First-principles data

| formula | case | method | remark | result |
|---|---|---|---|---|
| bare monoclinic HfO2(001) | O atom (bonded to C, and to Hf of the surface) of intact adsorbed CO2, coverage 0.95 per nm² | r2SCAN ΔSCF on r2SCAN+rVV10 geometries | not checked against measurements; the surface is metastable, as it has a lower form | E$_{B}$(O 1s) − E$_{B}$(O 1s, O bonded to C in CO$_{2}$ gas) -3.40 eV; initial-state component of the O 1s binding energy shift with respect to O bound to C in gaseous CO$_{2}$ -0.85 eV; final-state term of ΔBE(O 1s) vs. gas-phase CO$_{2}$ (reference O bonded to C) -2.55 eV |
| OH-terminated α-cristobalite SiO$_{2}$(101) with 4.9 OH nm⁻² as single silanols | reaction Y-O-H* + Zr(NMe2)4 → Y-O-Zr(NMe2)3* + HNMe2 (next cycle's ligand exchange; following O-H* + YCp3 → O-Y(C5H5)2* + CpH and then O-Y(C5H5)2* + H2O → O-Y(C5H5)(OH)* + CpH and then O-Y(C5H5)(OH)* + H2O → O-Y(OH)2* + CpH; the grafted Y is bonded to three O and one OH of the surface), in-plane supercell area of 1.63 nm² | r2SCAN+rVV10 | a surface group had already gained or lost an atom, unlike in the equation; the starting fragment isn't quite the equation's | ZPE correction to the activation energy relative to the adsorbed state -0.09 eV; ΔZPE (separated reactants → transition state) -0.06 eV; zero-point energy correction to the adsorption energy before reaction 0.03 eV; ZPE contribution to ΔE$_{rxn}$ (separated products relative to separated reactants) 0.06 eV |